First-principles data

## Al2Cu3Ti5 (space group P3m1), neutral Cu vacancy (site 1 of 3), 40-atom cell, from the pure elements
hybrid DFT (HSE06) results
remark: doubtful: it includes the strain energy of another functional's geometry
energy of formation: 1.37 eV

## Ca6GePd2(10-10) (space group P-62m), 20.1 Å film
MACE-MPA-0 (machine-learned potential) results
specific surface energy: 0.44 J/m²

## Pt9Sn2Zn (space group P4/mmm), Bi substituting for Sn, 1 in 8
optB88-vdW results
N(E) within ~0.4 eV of EF: 0.514 states/eV per atom

## MgScPtCu (space group F-43m), Pd substituting for Pt, 1 in 8
r2SCAN+rVV10 results
N(E) within ~0.4 eV of EF: 0.534 states/eV per atom

## GaNbO4(110) (space group I41md), 9.3 Å film
hybrid DFT (HSE06) results
ionization potential (IP): 9.00 eV

## AlCu2FeO4 (space group P-3m1)
DFT (PBEsol) results
remark: doubtful
formation energy per atom: -1.55 eV per atom

## ζ′-Au5Sn, Be substituting for Sn, 1 in 4
BEEF-vdW results
remark: doubtful: it includes the strain energy of another functional's geometry
substitutional energy: 0.70 eV

## Nb2Co2In (space group P4/mbm), (100) surface, 14.0 Å film
PET-OMat-S (machine-learned potential) results
specific surface energy: 1.93 J/m²

## BGaP2(11-20) (space group P3m1), 5.2 Å film
DFT (r2SCAN) results
electron affinity (EA): 5.21 eV

## HgSe(100) (space group Pmn21), 15.8 Å film
DFT (PBEsol) results
specific surface energy: -0.04 J/m²

## Ga2Ge2STe (space group P2/m)
PET-OMat-S+D3(BJ) (machine-learned potential) results
bulk modulus B: 39 GPa

## CN2Nb2Ta (space group P3m1)
hybrid DFT (HSE06) results
N(E) within ~0.4 eV of EF: 0.240 states/eV per atom

## Cr3Mn2RbS8 (space group Cm)
SevenNet-l3i5 (machine-learned potential) results
bulk modulus B: 27 GPa

## MgZr3 (space group Fmmm)
SevenNet-0 (machine-learned potential) results
cell volume per atom: 22.6 Å3/atom

## Ca5Sr3 (space group R-3m), neutral Sr vacancy (next to 3 Ca and 9 Sr), 32-atom cell, Ca-rich
r2SCAN-L results
remark: doubtful: it includes the strain energy of another functional's geometry
energy of formation: 1.14 eV

## FeGeTa (space group Pnma)
DFT (r2SCAN) results
N(E) within ~0.4 eV of EF: 0.671 states/eV per atom